DFT results

PET-MAD-S 1.6 (machine-learned potential) gives half-Heusler TiPtGe (space group F-43m, no. 216) a frequency of the lowest Γ-point optical mode (negative values denote imaginary frequencies) of 207.0 cm⁻¹.
MACE-MPA-0 (machine-learned potential) gives MoCoSi4 (space group R-3m) a frequency of the lowest Γ-point optical mode (negative values denote imaginary frequencies) of 101.3 cm⁻¹.
LDA gives cubic InN ((001) plane strained biaxially by -1.5%) a frequency of the lowest Γ-point optical mode (negative values denote imaginary frequencies) of 470.6 cm⁻¹.
PET-OMat-S (machine-learned potential) predicts that W3CrO12 (space group P4, no. 75) has a frequency of the lowest Γ-point optical mode (negative values denote imaginary frequencies) of -110.0 cm⁻¹.
PBE predicts that PtAsCu6 (space group Fm-3m, no. 225) has a frequency of the lowest Γ-point optical mode (negative values denote imaginary frequencies) of 80.59 cm⁻¹.
PET-OMAD-S (machine-learned potential) gives Au4InAg (space group R3, no. 146) a frequency of the lowest Γ-point optical mode (negative values denote imaginary frequencies) of 55.78 cm⁻¹.
GFN1-xTB (tight binding) predicts that a nanosheet of PbTe has a frequency of the lowest Γ-point optical mode (negative values denote imaginary frequencies) of 38.37 cm⁻¹.
PET-MAD-S 1.6 (machine-learned potential) predicts that a sheet of HfSnSe4 has a frequency of the lowest Γ-point optical mode (negative values denote imaginary frequencies) of 48.74 cm⁻¹.
vdW-DF predicts that HfZrO4 (space group P-4m2, no. 115) (at 12 GPa) has a frequency of the lowest Γ-point optical mode (negative values denote imaginary frequencies) of 110.5 cm⁻¹.
PBEsol gives Al2AsSb (space group R3m, no. 160) (+2.4% (10-10) biaxial strain, out-of-plane dimension fixed) a frequency of the lowest Γ-point optical mode (negative values denote imaginary frequencies) of 60.55 cm⁻¹.
PBEsol predicts that ScAl3O6 (space group P-3m1, no. 164) ((0001) plane strained biaxially by -2%) has a frequency of the lowest Γ-point optical mode (negative values denote imaginary frequencies) of 137.6 cm⁻¹, a mean high-frequency relative permittivity of 3.670, a static refractive index n(0) averaged over directions of 1.916 and a n_e − n_o of -0.073.
PET-OMat-S (machine-learned potential) gives AgGeN (space group P63mc, no. 186) a frequency of the lowest Γ-point optical mode (negative values denote imaginary frequencies) of -49.41 cm⁻¹.
PBE gives In2PAs (space group P-4m2) (at 2 GPa) a frequency of the lowest Γ-point optical mode (negative values denote imaginary frequencies) of 63.50 cm⁻¹.
SevenNet-0 (machine-learned potential) predicts that In2AlAsSb2 (space group Imm2, no. 44) ((001) plane strained biaxially by -4.5%) has a frequency of the lowest Γ-point optical mode (negative values denote imaginary frequencies) of 37.71 cm⁻¹.
LDA gives TiV (space group Cmmm, no. 65) (lattice fixed to that of TiNb) a frequency of the lowest Γ-point optical mode (negative values denote imaginary frequencies) of -71.67 cm⁻¹.
LDA gives In3GaSbP3 (space group R3m, no. 160) ((0001) plane strained biaxially by -1%) a frequency of the lowest Γ-point optical mode (negative values denote imaginary frequencies) of 51.48 cm⁻¹.